Calculated properties

NaCuCd4In2S8 in Amm2, orthorhombic was studied in DFT (PBEsol), where its E_onset (α = 10 μm⁻¹) equals 1.932 eV, its reflectivity R(λ = 589 nm) equals 23.10 %, its n at 589 nm equals 2.732, its extinction coefficient κ (λ = 589 nm) equals 0.532, its n at 193 nm equals 2.076 and its extinction coefficient κ (λ = 193 nm) equals 1.853.

A (100)-oriented surface of HgZn2Te3 in I-4m2, tetragonal (8.8-Å-thick slab) was studied in MS1, where its valence band maximum below the vacuum level equals 5.07 eV.

Within hybrid DFT (HSE06), a Mn-on-Ti substitution (site 2 of 3) in Ti4Pt3 in R-3, rhombohedral (1 in every 16 substituted) (remark: doubtful: the cells may be in different spin or electronic states, so their differences needn't come from the stated change) is found to have an electronic DOS in a window of about ±0.4 eV centered on the Fermi energy of 0.459 states/eV per atom.

Within r²SCAN+rVV10, NiPtO4 in P2/m, monoclinic is found to have a ρ of 8.302 g cm⁻³, an average distance from each atom to its closest neighbor of 1.909 Å, a mean Ni–neighbor distance (6 nearest neighbors) of 1.898 Å and a mean Pt–neighbor distance (6 nearest neighbors) of 2.011 Å.